Simulation summary

With HSE06 hybrid DFT, we obtain for a tin–oxygen defect pair (Sn<sub>Hf</sub>–O<sub>i</sub>) in monoclinic HfO<sub>2</sub> (charge +1, spin 1/2, about C1 symmetry, nucleus: O with 1 Sn at 2.05 Å and 2 Hf at 2.07 to 2.15 Å, 3.3 Å from the atom with the most spin) a site-projected net spin of p character (PAW sphere) of 0.010 electrons.